Calculated properties

r2SCAN+rVV10 with HSE06 band edges gives PtGe2(010) on a GaP(110) substrate (remark: this method failed a lab check: a barrier's change between two metals on one substrate) an electron Schottky barrier of 1.48 eV and a hole Schottky barrier of 0.731 eV.